r²SCAN run on amorphous InGaZnO₄ generated with a cooling rate of 3 K/ps, O atom (bonded to 3 In and 1 Ga; 3.87 Å from the defect) at an O vacancy (charge +2; the missing O was bonded to 2 In, 1 Ga and 1 Zn; nearest metals Zn at 2.0 Å, In at 2.4 Å, Ga at 2.6 Å, In at 2.8 Å and Zn at 3.2 Å) (remark: not checked against measurements; a learned potential made the glass; without the cell's charged background, about 0.2 eV higher per unit of positive charge; with the core hole its sign may differ) finished: ΔEB(O 1s, initial state) with respect to the pristine-film O average = 0.18 eV, change in the atom's initial-state O 1s binding energy on introducing the defect = 0.13 eV